DFT results

Within r2SCAN, a Si dangling bond (backed by two Si and one O) with B in place of the Si near the interface of HfO2 on Si(001) (0.6 Å into the Si from interface 2, the lower (001) face of Si against HfO2) (remark: one site in one model; not checked against measurements) is found to have a passivation reaction energy (negative if exothermic) exchanging atoms with α-rhombohedral B and Si (Fermi level at mid-gap of Si) of -0.35 eV.

a Si dangling bond (backed by two O and one Si) with B in place of the Si near the interface of SiO2 on Si0.75Ge0.25(110) strained to Si (at a depth of 1.4 Å in amorphous SiO2 from interface 1) was studied in r2SCAN (remark: one site in one model; not checked against measurements), where its passivation reaction energy (negative if exothermic) exchanging atoms with α-rhombohedral B and Si (Fermi level at mid-gap of Si0.75Ge0.25) equals -0.91 eV.